1. rhombohedral InCdAsS in R3m: GGA-PBEsol formation enthalpy -0.40 eV atom⁻¹
2. KNa2Sb in R3m: PET-MAD-S 1.6 (machine-learned potential) formation enthalpy -0.52 eV atom⁻¹
3. Li4ZnN2 in R-3m: r²SCAN formation enthalpy -0.53 eV atom⁻¹
4. monoclinic AsSAt in P21/m: HSE formation enthalpy -0.27 eV atom⁻¹
5. trigonal stannous telluride in P3m1: PET-OMAD-S (machine-learned potential) (remark: doubtful: it includes the strain energy of another functional's geometry) formation enthalpy -0.18 eV atom⁻¹; vs measured: SnTe (Fm-3m): formation enthalpy = -60.7 kJ/mol (298 K)
6. orthorhombic Mo-Co compound MoCo in Pmma: RPA@r2SCAN (remark: doubtful: it includes the strain energy of another functional's geometry) formation enthalpy 0.11 eV atom⁻¹
7. rhombohedral Ti2PtN (titanium platinum nitride) in R-3m: rev-vdW-DF2 (remark: doubtful: it includes the strain energy of another functional's geometry) formation enthalpy -1.39 eV atom⁻¹
8. Na2LiNbS4 in P-42m: r²SCAN formation enthalpy -1.29 eV atom⁻¹
9. rhombohedral SnInAlSrO6 in R3: DFT-LDA (remark: doubtful: it includes the strain energy of another functional's geometry) formation enthalpy -2.61 eV atom⁻¹
10. monoclinic Cd2Mg2Se3Te in Pm: GGA-PBEsol formation enthalpy -0.82 eV atom⁻¹
11. monoclinic Ti2Sn2O7 (titanium tin oxide) in C2/m: HSE (remark: doubtful: it includes the strain energy of another functional's geometry) formation enthalpy -2.29 eV atom⁻¹
12. cubic MnRhTe (manganese rhodium telluride) in F-43m: DFT-LDA formation enthalpy -0.02 eV atom⁻¹